Simulation summary

According to r²SCAN+SOC, Mo5N3W in P3m1 has a formation energy per atom of -0.27 eV atom⁻¹.